Simulation summary

| Compound | System | Theory | Remark | Result |
|---|---|---|---|---|
| bare ruthenium (0001) substrate | band of the bend of CH bonded to two C and Ru (the 5th highest in wavenumber of 6 such; one mode per cell) at the reacting site before the step C5H5* → C5H4* + H* (earlier: Cp is adsorbed alone), slab model with a cell area of 1.0 nm² | PBEsol | such values missed their lab check in r2SCAN+rVV10 | vibrational frequency in the harmonic approximation 858 1/cm |
| otherwise clean Si0.25Ge0.75(001)-2×1 | band of the bend of SiH bonded to two Ge and Si (4 modes per cell) at the reacting site before the step H* + H* → H2(g) (at the two atoms of one dimer (Si-H and Si-H)), 2.5 nm² cell | PBEsol | - | harmonic freq. (intensity-weighted avg.) 578 1/cm |
| (101) surface of α-cristobalite SiO2 with 4.9 Q³ silanols/nm² | band of the rock of CH3 bonded to N (mixed with the bend of NH bonded to C and Hf; the lower in wavenumber of 2 such; one mode per cell) at the reacting site after the step O-HfCl3* + MeNH2 → O-HfCl2(NHMe)* + HCl (earlier: HfCl4 binds at O-H and loses Cl as HCl), slab model with a cell area of 1.6 nm² | rev-vdW-DF2 | such values missed their lab check in r2SCAN+rVV10; the product may have lower forms | vibrational frequency in the harmonic approximation 1028 1/cm |
| β-Si3N4(0001) functionalized with NH2 at 6.0/nm² and NH at 6.0/nm² | band of the skeletal bend at Si bonded to C, N and two O (mixed with the skeletal bend at C bonded to two C and Si; skeletal bend at CH bonded to two C; the 2nd highest in wavenumber of 3 such; one mode per cell) at the reacting site after the step N-H* + SiPh(OMe)3 → N-SiPh(OMe)2* + MeOH, slab model with a cell area of 1.5 nm² | r2SCAN+rVV10 | such values missed their lab check in r2SCAN+rVV10; the product may have lower forms; less sure, as it couples to atoms that were held | vibrational frequency in the harmonic approximation 496 1/cm |